Computed values

r2SCAN+rVV10 run on TiTaO4 (P2/c), (001) surface, 7.5 Å film finished: magnetic moment = 0.17 Bohr magnetons per atom
TM run on Ti2HfSiC4 (P3m1, #156), In replacing Ti (In_{Ti}) (site 1 of 2), on 1 of 8 sublattice sites (remark: doubtful: the moment doesn't fit the electron count, so bands are partly filled on this k-mesh) finished: net μ_spin per cell = 0.708 μ_B, highest spin moment of any atom = 0.067 μ_B